Computed values

Calculations on rhombohedral RbIO3(11-20)/tetragonal SnO2(110) with r2SCAN+rVV10 with HSE06 band edges yield a valence offset (film less substrate) of 1.40 eV and a conduction offset (film less substrate) of 2.13 eV.